one-shot HSE06 on r2SCAN+rVV10 orbitals and geometries gives a free-standing HfO2 slab (parent phase: polar orthorhombic Pca21, orientation: (011), cation layers: 8) (polar axis c, in-plane lattice relaxed, with areas as cut, with 1 × (OH⁻ added on the positive face and H⁺ added on the negative face) per 37 Å² cell) (remark: this method missed its lab check; sensitive to the arrangement of H; the k-mesh can miss a band edge) an ionization energy (IE) from the bulk VBM at the face with positive polarization charge of 8.14 eV and an ionization energy from the bulk VBM at the negative polar surface of 7.12 eV. one-shot HSE06 on r2SCAN+rVV10 orbitals and geometries gives a free-standing ZrO2 slab (parent phase: polar orthorhombic Pca21, orientation: (011), cation layers: 8) (polar axis: c, biaxial strain: -1.5%, adsorbates: none, face labels: by as-cut polarization) (remark: not checked against measurements; the film left that phase as it relaxed, and what it became depends on the search; the k-mesh can miss a band edge) an ionization potential (IP) on the positive-polarization side of 6.84 eV, an ionization energy of the negative polar surface of 6.84 eV, an electron affinity χ of the positively poled surface of 1.63 eV, an EA of the negatively polarized surface of 1.63 eV and a calculated electronic band gap (counting any surface states) of 5.21 eV. r2SCAN+rVV10 gives an unsupported 8-cation-layer Hf0.5Zr0.5O2 (001) slab cleaved from the monoclinic P21/c phase (alternating planes of hafnium and zirconium, uptake of 2 H2O per 27 Å² cell on each face) (remark: the same calculation in HSE06 missed its lab check; sensitive to the arrangement of H; the k-mesh can miss a band edge) a depth of the bulk valence band maximum below the higher of the two surface vacuum levels of 6.48 eV and an IE from the bulk valence band edge (lower-E_vac face) of 6.17 eV.